Formula, System, Functional, Remark, Result
Hf(NH₃)F₃(a) → Hf(NH₃)F₂(a) + F(a) on HfN(100)-Hf/N, -, harmonic transition-state theory on r2SCAN+rVV10//rev-vdW-DF2, the same calculation in rev-vdW-DF2 missed its lab check on barriers, "log10(k1/s⁻¹), forward step, T = 200 °C 4.2; log10(k1/s⁻¹), forward step, T = 300 °C 5.6; log10(k1/s⁻¹), forward step, T = 400 °C 6.5; log10 of the reverse rate constant in s⁻¹ at 300 °C, per site at unit coverages 4.7"
reaction SiHOC(CH₃)(CHC(CH₃)(O))* → acac* + SiH* on Sc/Si-terminated ScSi(010) (axes c < a < b), acac: acetylacetonate, harmonic transition-state theory on optB88-vdW//rev-vdW-DF2, the same calculation in rev-vdW-DF2 missed its lab check on barriers, "log10(k1/s⁻¹), forward step, T = 200 °C 9.3; log10(k1/s⁻¹), forward step, T = 300 °C 10.0; log10(k1/s⁻¹), forward step, T = 400 °C 10.5; log10 of the reverse rate constant in s⁻¹ at 300 °C, per site at unit coverages 3.2"
reaction Cu(iPr-amd)* → Cu* + iPr-amd* on Al-terminated θ-CuAl2(001) precovered with 5.5 C2H5 per nm², "1.83 nm² cell, iPr-amd: N,N'-diisopropylacetamidinate", harmonic transition-state theory on RPBE//rev-vdW-DF2, "the surface itself rearranges; the layer rearranges into a higher form than its reference, and a lower one may exist; an adsorbed state may be short-lived; may be too fast, as any rise to the separated fragments isn't counted; the reactant is unbound in this method, so this means little", "log10(k1/s⁻¹), forward step, T = 200 °C 2.0; log10(k1/s⁻¹), forward step, T = 300 °C 4.0; log10(k1/s⁻¹), forward step, T = 400 °C 5.3"
surface reaction Al(Me-amd)Cl₂* ⟶ AlCl₂* + Me-amd* on an Al-terminated NiAl(100) slab, "Me-amd: N,N'-dimethylacetamidinate", harmonic transition-state theory on rev-vdW-DF2, this method missed its lab check on barriers, "log10(k1/s⁻¹), forward step, T = 200 °C 6.0; log10(k1/s⁻¹), forward step, T = 300 °C 7.4; log10(k1/s⁻¹), forward step, T = 400 °C 8.4; common logarithm of the reaction probability per molecule striking the surface from the gas at 300 °C 0.0"
elementary step NH₃* → NH₂* + H* on NH-covered Ru(101̄5) with 8.9 preadsorbed NH per nm², 1.35 nm² cell, harmonic transition-state theory on RPBE//rev-vdW-DF2, -, "log10(k1/s⁻¹), forward step, T = 200 °C 2.1; log10(k1/s⁻¹), forward step, T = 300 °C 4.2; log10(k1/s⁻¹), forward step, T = 400 °C 5.7; log10 of the reverse rate constant in s⁻¹ at 300 °C, per site at unit coverages 0.4; log10 of the reactive sticking coefficient at 300 °C, neglecting site blocking by the layer -13.0"
the reaction Si3H8* → SiH3SiHSiH3* + H* on Si-terminated CoSi2(111) precovered with 1.3 iPr-amd per nm², "1.49 nm² cell, iPr-amd: N,N'-diisopropylacetamidinate", harmonic transition-state theory on r2SCAN+rVV10//rev-vdW-DF2, the same calculation in rev-vdW-DF2 missed its lab check on clean surfaces' barriers, "log10(k1/s⁻¹), forward step, T = 200 °C 6.8; log10(k1/s⁻¹), forward step, T = 300 °C 7.6; log10(k1/s⁻¹), forward step, T = 400 °C 8.2; log10 of the reactive sticking coefficient at 300 °C, neglecting site blocking by the layer -5.9"
elementary step HCOOH* → COOH* + H* on CH₂CHCH₂-covered Mo(110) with 2.7 preadsorbed CH₂CHCH₂ per nm², 1.12 nm² cell, harmonic transition-state theory on r2SCAN+rVV10//rev-vdW-DF2, "the same calculation in rev-vdW-DF2 missed its lab check on clean surfaces' barriers; the barrier may be far too high, as the path may not begin at the reactant's lowest pose", "log10(k1/s⁻¹), forward step, T = 200 °C 10.7; log10(k1/s⁻¹), forward step, T = 300 °C 11.2; log10(k1/s⁻¹), forward step, T = 400 °C 11.6"
MoO₂Cl₂(ads) → MoO₂Cl(ads) + Cl(ads) on Si-terminated Mo₃Si(110) at an Cl precoverage of 7.4 nm⁻², 1.35 nm² cell, harmonic transition-state theory on optB88-vdW//rev-vdW-DF2, "the same calculation in rev-vdW-DF2 missed its lab check on clean surfaces' barriers; the layer rearranges into a higher form than its reference, and a lower one may exist; the barrier may be too high, as the path starts above the reactants' lowest state; the saddle is mainly another motion than the bond's breaking; may be too fast, as any rise to the separated fragments isn't counted", "log10(k1/s⁻¹), forward step, T = 200 °C -3.0; log10(k1/s⁻¹), forward step, T = 300 °C -0.2; log10(k1/s⁻¹), forward step, T = 400 °C 1.8"
"H₂_ads → 2 H_ads on Rh(211) (preadsorbed acac, 2.2 nm⁻²)", "1.78 nm² cell, acac: acetylacetonate", harmonic transition-state theory on RPBE//rev-vdW-DF2, it may split as it lands, "log10(k1/s⁻¹), forward step, T = 200 °C 13.0; log10(k1/s⁻¹), forward step, T = 300 °C 13.1; log10(k1/s⁻¹), forward step, T = 400 °C 13.0"
reaction Ni(dmap)2* + H* → Ni(dmap)* + Hdmap* on Ni/Si-terminated NiSi(111) precovered with 2.6 H per nm², "1.54 nm² cell, Hdmap: 1-dimethylamino-2-propanol, dmap: 1-dimethylamino-2-propoxide", harmonic transition-state theory on r2SCAN+rVV10//rev-vdW-DF2, "the same calculation in rev-vdW-DF2 missed its lab check on clean surfaces' barriers; the layer rearranges into a higher form than its reference, and a lower one may exist; the barrier may be far too high, as the path may not begin at the reactant's lowest pose; the barrier may be too low, as DFT didn't follow the whole path; may be too fast, as any rise to the separated fragments isn't counted", "lg(kf/s⁻¹) at 200 °C, site-normalised, unit coverages -14.0; lg(kf/s⁻¹) at 300 °C, site-normalised, unit coverages -9.2; lg(kf/s⁻¹) at 400 °C, site-normalised, unit coverages -5.9"
Al(CH₃)₂Cl(ads) → Al(CH₃)₂(ads) + Cl(ads) on Al-terminated Al₃Ta(110) at an Cl precoverage of 8.6 nm⁻², 1.4 nm² cell, harmonic transition-state theory on rev-vdW-DF2, "this method missed its lab check on clean surfaces' barriers; the surface itself rearranges; an adsorbed state may be short-lived; the layer has a lower arrangement that the search missed; the layer rearranges into a higher form than its reference, and a lower one may exist; may include a further rebuilding of the surface; may be too fast, as any rise to the separated fragments isn't counted; the reactant is unbound in this method, so this means little", "log10(k1/s⁻¹), forward step, T = 200 °C 4.0; log10(k1/s⁻¹), forward step, T = 300 °C 5.9; log10(k1/s⁻¹), forward step, T = 400 °C 7.1"
"SiH₃CH₃(ads) → CH₃(ads) + SiH₃(ads) on NiSi₂(111) (Si termination, Ni precoverage 15.6 nm⁻²)", 1.15 nm² cell, harmonic transition-state theory on rev-vdW-DF2, this method missed its lab check on clean surfaces' barriers, "log10(k1/s⁻¹), forward step, T = 200 °C 4.4; log10(k1/s⁻¹), forward step, T = 300 °C 5.8; log10(k1/s⁻¹), forward step, T = 400 °C 6.9; log10 of the reverse rate constant in s⁻¹ at 300 °C, per site at unit coverages 8.0; common logarithm of the reaction probability per molecule striking the surface from the gas at 300 °C 0.0"
the reaction CH3OH* → CH3* + OH* on Si-terminated HfSi(210) (axes b < c < a), -, harmonic transition-state theory on RPBE//rev-vdW-DF2, -, "log10(k1/s⁻¹), forward step, T = 200 °C 2.5; log10(k1/s⁻¹), forward step, T = 300 °C 4.6; log10(k1/s⁻¹), forward step, T = 400 °C 6.1; log10 of the reverse rate constant in s⁻¹ at 300 °C, per site at unit coverages -1.7; common logarithm of the reaction probability per molecule striking the surface from the gas at 300 °C -6.6"
Pt(111): cyclo[CH₂CH₂CHCHCH₂CHCHCH]* → cyclo[CCHCH₂CH₂CHCHCH₂CH]* + H*, -, harmonic transition-state theory on optB88-vdW//rev-vdW-DF2, the same calculation in rev-vdW-DF2 missed its lab check on barriers, "log10(k1/s⁻¹), forward step, T = 200 °C 6.3; log10(k1/s⁻¹), forward step, T = 300 °C 7.5; log10(k1/s⁻¹), forward step, T = 400 °C 8.4; log10 of the reverse rate constant in s⁻¹ at 300 °C, per site at unit coverages 7.5"
the reaction Ti(CH2)(CH3)Cp2* → Ti(CH3)Cp2* + CH2* on Si/Ti-terminated C54-TiSi2(131) (axes a < b < c), -, harmonic transition-state theory on r2SCAN+rVV10//rev-vdW-DF2, "the same calculation in rev-vdW-DF2 missed its lab check on barriers; an adsorbate's ring lies on the surface, and has nearly left its metal; a lower path, on which other bonds change too, may exist", "log10(k1/s⁻¹), forward step, T = 200 °C 0.1; log10(k1/s⁻¹), forward step, T = 300 °C 2.2; log10(k1/s⁻¹), forward step, T = 400 °C 3.8; log10 of the reverse rate constant in s⁻¹ at 300 °C, per site at unit coverages -8.0"
surface step CHCHCHCHCCH* + O* → CHCCHCHCCH* + OH* on the (110) face of tungsten, -, harmonic transition-state theory on r2SCAN+rVV10//rev-vdW-DF2, the same calculation in rev-vdW-DF2 missed its lab check on barriers, "lg(kf/s⁻¹) at 200 °C, site-normalised, unit coverages -5.0; lg(kf/s⁻¹) at 300 °C, site-normalised, unit coverages -1.8; lg(kf/s⁻¹) at 400 °C, site-normalised, unit coverages 0.5; log10 of the reverse rate constant in s⁻¹ at 300 °C, per site at unit coverages -0.4"
dissociation of adsorbed Al(iPr-amd)(C₂H₅) into adsorbed Al(C₂H₅) and adsorbed iPr-amd on Al-terminated Ni₂Al₃(101̄1), "iPr-amd: N,N'-diisopropylacetamidinate", harmonic transition-state theory on RPBE//rev-vdW-DF2, -, "log10(k1/s⁻¹), forward step, T = 200 °C 6.0; log10(k1/s⁻¹), forward step, T = 300 °C 7.5; log10(k1/s⁻¹), forward step, T = 400 °C 8.6; log10 of the reverse rate constant in s⁻¹ at 300 °C, per site at unit coverages -1.7"
reaction Si3H8* → SiH3SiH2SiH2* + H* on Si-terminated IrSi(011) (axes b < a < c) precovered with 2.5 CH2CHCH2 per nm², 1.57 nm² cell, harmonic transition-state theory on optB88-vdW//rev-vdW-DF2, "the same calculation in rev-vdW-DF2 missed its lab check on clean surfaces' barriers; it may split as it lands; the saddle has no imaginary mode on a rigid slab; the layer rearranges into a higher form than its reference, and a lower one may exist; the saddle is mainly another motion than the bond's breaking", "log10(k1/s⁻¹), forward step, T = 200 °C 7.9; log10(k1/s⁻¹), forward step, T = 300 °C 8.7; log10(k1/s⁻¹), forward step, T = 400 °C 9.2"
the reaction Si2H6* → 2 SiH3* on Si-terminated tetragonal WSi2(112) precovered with 9.6 CO per nm², 1.24 nm² cell, harmonic transition-state theory on rev-vdW-DF2, "this method missed its lab check on clean surfaces' barriers; the surface itself rearranges; the layer rearranges into a lower form than its reference; an adsorbed state may be short-lived; the layer has a lower arrangement that the search missed; the saddle has no imaginary mode on a rigid slab; counts from the reactant's rearranged layer; the top may be too high, as its layer is in a higher form than the reactant's; the search may have missed a lower arrangement of the layer; may include a further rebuilding of the surface; the layer is metastable; DFT didn't follow the whole path", "log10(k1/s⁻¹), forward step, T = 200 °C -9.2; log10(k1/s⁻¹), forward step, T = 300 °C -5.7; log10(k1/s⁻¹), forward step, T = 400 °C -3.3"
reaction TiBr4* → TiBr3* + Br* on Al-terminated γ-TiAl(110) precovered with 6.6 C2H5 per nm², 1.37 nm² cell, harmonic transition-state theory on optB88-vdW//rev-vdW-DF2, "the same calculation in rev-vdW-DF2 missed its lab check on clean surfaces' barriers; the surface itself rearranges; the program warned about an electronic state; the barrier may be too high, as the path starts above the reactants' lowest state; the layer rearranges into a higher form than its reference, and a lower one may exist; may include a further rebuilding of the surface; may be too fast, as any rise to the separated fragments isn't counted", "log10(k1/s⁻¹), forward step, T = 200 °C -9.9; log10(k1/s⁻¹), forward step, T = 300 °C -6.0; log10(k1/s⁻¹), forward step, T = 400 °C -3.3"
reaction Ir(acac)(CO)2* + O* → Ir(CH3C(O)CHC(CH2)O)(CO)2* + OH* on Ir(100), acac: acetylacetonate, harmonic transition-state theory on r2SCAN+rVV10//rev-vdW-DF2, the same calculation in rev-vdW-DF2 missed its lab check on barriers; no saddle was found on the path, "lg(kf/s⁻¹) at 200 °C, site-normalised, unit coverages 5.1; lg(kf/s⁻¹) at 300 °C, site-normalised, unit coverages 6.4; lg(kf/s⁻¹) at 400 °C, site-normalised, unit coverages 7.3; log10 of the reverse rate constant in s⁻¹ at 300 °C, per site at unit coverages -2.9"
Langmuir–Hinshelwood step Ni(tmeda)(C₂H₅)Cl* + H* → Ni(tmeda)Cl* + C₂H₆* on Ni(111), tmeda: tetramethylethylenediamine, harmonic transition-state theory on RPBE//rev-vdW-DF2, "the barrier may be far too high, as the path may not begin at the reactant's lowest pose; only an estimate, as no saddle converged; further bonds break past the saddle", "lg(kf/s⁻¹) at 200 °C, site-normalised, unit coverages 10.2; lg(kf/s⁻¹) at 300 °C, site-normalised, unit coverages 10.8; lg(kf/s⁻¹) at 400 °C, site-normalised, unit coverages 11.2; log10 of the reverse rate constant in s⁻¹ at 300 °C, per site at unit coverages -4.6"
decomposition of MoF₆* to MoF₅* + F* over silicon-terminated tetragonal MoSi₂(112) with preadsorbed molybdenum (19.4 atoms/nm²), 1.24 nm² cell, harmonic transition-state theory on r2SCAN+rVV10//rev-vdW-DF2, "the same calculation in rev-vdW-DF2 missed its lab check on clean surfaces' barriers; an adsorbed state may be short-lived; may be too fast, as any rise to the separated fragments isn't counted; further bonds break past the saddle", "log10(k1/s⁻¹), forward step, T = 200 °C 12.3; log10(k1/s⁻¹), forward step, T = 300 °C 12.4; log10(k1/s⁻¹), forward step, T = 400 °C 12.5"
reaction Cu(CF3C(O)CC(CF3)O)(cod)* → Cu(cod)* + CF3C(O)CC(CF3)O* on Cu(111), "cod: 1,5-cyclooctadiene", harmonic transition-state theory on RPBE//rev-vdW-DF2, "no saddle, as the path falls straight to the products", "log10(k1/s⁻¹), forward step, T = 200 °C 10.5; log10(k1/s⁻¹), forward step, T = 300 °C 10.8; log10(k1/s⁻¹), forward step, T = 400 °C 11.0"